{"compound": "EtSH adsorbed on 4H-SiC(000-1), with one H on each top C atom", "system": "coverage 1.02 per nm², intact", "method": "r²SCAN+rVV10", "remark": "not checked against measurements", "adsorption energy E_ads (negative = exothermic) [eV]": -0.30}
{"compound": "adsorbed H₂O₂ on hydroxylated bixbyite-type In₂O₃(111), 3.4 bridging OH/nm²", "system": "coverage 0.56 per nm², intact", "method": "ωB97M-V//r²SCAN+rVV10", "remark": "not checked against measurements", "adsorption energy E_ads (negative = exothermic) [eV]": -1.39}
{"compound": "SiH₃CH₃* on NbSi₂(10-12) (Si-terminated) with 5.2 I per nm² pre-adsorbed", "system": "1.53 nm² cell", "method": "rev-vdW-DF2", "remark": "this method missed its lab check on clean surfaces; the surface itself rearranges; an adsorbed state may be short-lived", "E_ads (negative if bound) [eV]": -0.42}
{"compound": "MoF₆* on Mo₃Si(110) (Si-terminated) with 17.7 Mo per nm² pre-adsorbed", "system": "1.35 nm² cell", "method": "optB88-vdW//rev-vdW-DF2", "remark": "the same calculation in rev-vdW-DF2 missed its lab check on clean surfaces; it may split as it lands", "E_ads (negative if bound) [eV]": -5.68}
{"compound": "Mo(CO)₆ on Si(100)-(2×1) with each dimer atom capped by a single F", "system": "coverage 0.85 per nm², intact", "method": "RPBE-D3//r²SCAN+rVV10", "remark": "not checked against measurements", "adsorption energy E_ads (negative = exothermic) [eV]": -0.45}
{"compound": "atomic I adsorbed on Si-terminated NiSi2(111) precovered with 8.7 Cl per nm²", "system": "1.15 nm² cell", "method": "RPBE//rev-vdW-DF2", "remark": "the same calculation in rev-vdW-DF2 missed its lab check on clean surfaces; the surface itself rearranges; the layer rearranges into a higher form than its reference, and a lower one may exist", "E_ads (negative if bound) [eV]": -0.11, "change in adsorption energy relative to the clean surface (positive = weaker binding) [eV]": 1.96}
{"compound": "c-C(CH₃)CH₂CH₂CH₂CH on HfN(100) with mixed Hf/N termination", "method": "RPBE//rev-vdW-DF2", "remark": "the same calculation in rev-vdW-DF2 missed its lab check", "E_ads (negative if bound) [eV]": 0.14, "ΔE_form (ref. CH₄(g) and H₂(g)) [eV]": 6.11}
{"compound": "SiH(NMe2)3 adsorbed on fluorinated β-Ga2O3(010), with 2.9 terminal F and 8.7 bridging F per nm²", "system": "coverage 0.73 per nm², intact", "method": "r²SCAN+rVV10", "remark": "not checked against measurements; the surface is metastable, as it has a lower form", "adsorption energy E_ads (negative = exothermic) [eV]": -2.97}
{"compound": "O₃ adsorbed on hydroxylated α-Al₂O₃(0001), with 5.1 terminal OH and 5.1 bridging OH per nm²", "system": "coverage 0.73 per nm², intact", "method": "rev-vdW-DF2//r²SCAN+rVV10", "remark": "not checked against measurements; a bond of the surface opens", "adsorption energy E_ads (negative = exothermic) [eV]": -0.39}
{"compound": "Si₂H₆ on chlorinated monoclinic HfO₂(-111) with 2.3 terminal and 6.9 bridging Cl per nm²", "system": "coverage 0.76 per nm², intact", "method": "ωB97M-V//r²SCAN+rVV10", "remark": "not checked against measurements", "adsorption energy E_ads (negative = exothermic) [eV]": -0.37}
{"compound": "SiH₄* on N(CH₃)₂-precovered Si-terminated t-WSi₂(112) (4.0 N(CH₃)₂ per nm²)", "system": "1.24 nm² cell", "method": "RPBE//rev-vdW-DF2", "remark": "the same calculation in rev-vdW-DF2 missed its lab check on clean surfaces", "E_ads (negative if bound) [eV]": 0.17, "change in adsorption energy relative to the clean surface (positive = weaker binding) [eV]": 0.07}
{"compound": "C6H8 (1,3-cyclohexadiene) adsorbed on Mo(110) precovered by 2.9 (CH₃)₃CN per nm²", "system": "1.75 nm² cell, chd: 1,3-cyclohexadiene", "method": "optB88-vdW//rev-vdW-DF2", "remark": "the same calculation in rev-vdW-DF2 missed its lab check on clean surfaces", "E_ads (negative if bound) [eV]": -1.21}
{"compound": "SiH₃N(CH₃)₂* on PF₃-precovered Si-terminated t-MoSi₂(112) (4.0 PF₃ per nm²)", "system": "1.24 nm² cell", "method": "rev-vdW-DF2", "remark": "this method missed its lab check on clean surfaces; the surface itself rearranges; the layer rearranges into a lower form than its reference; an adsorbed state may be short-lived; the layer has a lower arrangement that the search missed; the search may have missed a lower arrangement of the layer", "E_ads (negative if bound) [eV]": -0.48}
{"compound": "MoO₂Cl₂ adsorbed on the clean NiO(100) surface", "system": "coverage 0.73 per nm², intact", "method": "r²SCAN+rVV10", "remark": "not checked against measurements; no Hubbard U", "adsorption energy E_ads (negative = exothermic) [eV]": -2.02}
{"compound": "Ta(NtBu)(NEt2)3 adsorbed on bare Ti(0001)", "system": "coverage 0.64 per nm², intact", "method": "rev-vdW-DF2", "remark": "the same calculation in r2SCAN+rVV10 missed its lab check; at best metastable, as a reacted form is lower in r2SCAN+rVV10", "adsorption energy E_ads (negative = exothermic) [eV]": -2.73}
{"compound": "acetic acid adsorbed on bare Nb(110)", "system": "coverage 0.81 per nm², intact", "method": "vdW-DF2", "remark": "the same calculation in r2SCAN+rVV10 missed its lab check; at best metastable, as a reacted form is lower in r2SCAN+rVV10", "adsorption energy E_ads (negative = exothermic) [eV]": -1.69}